crystal & system & functional & remark & result \\
\hline
otherwise H-terminated Si(001)-(2×1) & reaction SiH2CH3* + H* → SiH2* + CH4(g) (elimination from an adsorbed fragment; the group's CH3 leaves with the other site's H) at the two atoms of one dimer (Si-SiH2CH3 and Si-H), surface cell area 2.36 nm² & rev-vdW-DF2//r²SCAN+rVV10 & not checked against measurements; may be too high, as the path was followed without spin & activation energy Ea 2.70 eV \\
amorphous SiO2 surface with 4.1 OH nm⁻² & etch step (*O)3Si(OH) + HF(g) → (*O)3SiF + H2O(g) (HF replacing OH), Si site with initial Si–O bond lengths of 1.60, 1.63, 1.64 and 1.64 Å, cell area 1.45 nm² & ωB97M-V//r²SCAN+rVV10 & r2SCAN+rVV10 missed its lab check on barriers; one patch of a glass that a learned potential made; one site of one small amorphous model; the surface is metastable, as it has a lower form & activation barrier relative to the adsorbed state 1.28 eV; relative energy of the transition state, with the separated reactants as zero 0.79 eV; reverse activation energy from the adsorbed products 1.35 eV \\
bare α-Al2O3(0001) & ligand transfer O* + CCl4 → O-CCl3* + Cl*, which hands Cl to a top Al atom (originally bonded to 3 O), 1.37 nm² cell & r²SCAN+rVV10 & not checked against measurements; the saddle may be that of another motion & activation barrier relative to the adsorbed state 0.44 eV; relative energy of the transition state, with the separated reactants as zero -0.30 eV; overall activation energy, taken as the largest climb from any state to a later one 0.44 eV \\
amorphous HfO2 with 6.7 OH per nm² & reaction O-H* + HfCp(NMe2)3 → O-Hf(C5H5)(NMe2)2* + HNMe2 (HfCp(NMe2)3 = (cyclopentadienyl)tris(dimethylamido)hafnium), 1.19 nm² cell & ωB97M-V//r²SCAN+rVV10 & r2SCAN+rVV10 missed its lab check on barriers; a lower path may exist; includes a rearrangement of the surface; one patch of a glass that a learned potential made & activation energy from the adsorbed state 0.07 eV \\
(0001) face of beta-Si3N4 bearing 6.0 fluorine atoms and 6.0 NH per square nanometer & ligand transfer F* + Si(CH3)4 → CH3* + SiF(CH3)3, which hands CH3 to a top Si atom (originally bonded to 3 N and 1 F), surface unit cell of 1.50 nm² & HSE06-D3(BJ)//r²SCAN+rVV10 & r2SCAN+rVV10 missed its lab check on barriers; a lower path may exist & activation barrier relative to the adsorbed state 3.52 eV; relative energy of the transition state, with the separated reactants as zero 3.09 eV; reverse activation energy from the adsorbed products 3.66 eV; largest cumulative energy rise from any state to a later one on the reaction and desorption pathway 3.52 eV \\
bare Mo(110) & reaction C2H5S* → C2H5* + S* at a full inhibitor layer of diethyl sulfide (bound by Et2S → C2H5S* + C2H5*; 2.6 per nm²), 1.54 nm² cell & optB88-vdW//r²SCAN+rVV10 & r2SCAN+rVV10 missed its lab check on layers' densities and losses; other bonds change too; the reference surface relaxed to a lower form & reaction barrier 0.41 eV \\
otherwise clean Si(001)-2×1 with rebonded SB steps & reaction CH3* + H* → CH4(g) (recombinative desorption) at the two atoms of the upper terrace's last dimer (Ge-CH3 and Ge-H), 4.73 nm² cell & r²SCAN+rVV10 & this method missed its lab check on barriers; a higher saddle may lie on the way; other bonds change too; the steps were kept buckled, though a level form with spins is lower in some methods; the surface rearranged as it relaxed & activation energy Ea 2.22 eV \\
amorphous InGaZnO4 with 6.9 OH per nm² & reaction O-Sn(iPr)(NMe2)2* + H2O → O-Sn(iPr)(NMe2)(OH)* + HNMe2 (co-reactant's ligand exchange; following O-H* + Sn(iPr)(NMe2)3 → O-Sn(iPr)(NMe2)2* + HNMe2; the grafted Sn is bonded to two O of the surface), 1.16 nm² cell & r²SCAN+rVV10 & this method missed its lab check on barriers; one patch of a glass that a learned potential made & activation barrier relative to the adsorbed state 0.71 eV; ΔE‡ measured from the infinitely separated reactants -0.17 eV; reverse activation energy from the adsorbed products 0.51 eV \\
Si40C44H60 model of a-SiC:H at 42 at% H & reaction Si-H + HCl → Si-Cl + H2 of one molecule with one Si-H bond, at the bond with the lowest-energy activated complex found & rev-vdW-DF2 on r²SCAN+rVV10 geometries & barely checked against measurements; the glass is a bond-switching model; probably about 0.2 eV too low, to judge by coupled cluster on molecules & Ea (from the molecule's lowest state next to the bond) 0.56 eV \\
GaN(0001) with H background coverage around the reaction site & reaction NH3(g) + CH3* → NH2* + CH4(g) (exchange with a surface group; the molecule's H atom bonds to the surface group's C atom, and the rest of the molecule stays on the surface) at a surface In atom next to Ga, H-covered to 0.75 monolayer, next to an H-covered Ga, 1.05 nm² periodic surface cell & HSE06-D3(BJ)//r²SCAN+rVV10 & not checked against measurements & activation barrier relative to the adsorbed state 1.55 eV; ΔE‡ measured from the infinitely separated reactants -0.36 eV; reverse activation energy from the adsorbed products 0.81 eV \\
NH2- and H-covered GaN(10-10), each outermost Ga bearing one NH2 and each outermost N one H & reaction N-H* + MoO2Cl2 → N-MoO2Cl* + HCl (first ligand exchange), surface cell area 0.99 nm² & r²SCAN+rVV10 & this method missed its lab check on barriers; a higher saddle may lie on the way & activation barrier relative to the adsorbed state 0.67 eV; ΔE‡ measured from the infinitely separated reactants -1.07 eV; reverse activation energy from the adsorbed products 0.65 eV; max(Ej − Ei) over all states i and later states j of the reaction path, including the desorbed state 1.56 eV \\
clean (111) facet of Cu & reaction C2H3O2* + H2O → AcOH + OH* at a full inhibitor layer of acetic acid (bound by AcOH → C2H3O2* + ½ H2; 6.7 per nm²), 1.48 nm² surface unit cell & optB88-vdW//r²SCAN+rVV10 & r2SCAN+rVV10 missed its lab check on layers' densities and losses; includes a rearrangement of the surface; other bonds change too & activation energy from the adsorbed state 0.43 eV \\